Computed values

SnB2TiS6 [R-3], biaxial ε_∥ = +0.5%, (0001) plane
functional: LDA
remark: without LO-TO splitting
highest phonon wavenumber at q = 0 (without LO–TO splitting): 829 cm⁻¹